DFT results

Mg3Zr3N (Fd-3m), (111) surface
functional: r²SCAN+rVV10
surface energy: 1.37 J/m²

Y5Ir3(221) (P4/ncc, No. 130)
functional: DFT-r2SCAN
surface energy: 1.24 J/m²